DFT results

[HSE06 at r²SCAN's lattice] B4 zinc(II) oxide, Si(Zn)–N(O) complex, charge +1, Cs symmetry, local vibrational mode: the 3rd highest of 10, mainly a stretch of O-Si (remark: its lab check passed, but had no case like this): harmonic wavenumber = 777 cm-1
[PBE0-D3(BJ)/SMD//B3LYP-D4 with no outer waters and a literature proton hydration energy] dissociation of [Au(C2H8N2)(H2O)2]³⁺ into [Au(C2H8N2)(OH)(H2O)]²⁺ and H⁺ in water, ligand, in any protonation state: ethylenediamine (remark: the same calculation in ωB97M-V/SMD missed its lab check; the method's mean absolute error on like measurements is 4.1 log units): pKa at 25 °C = -9.3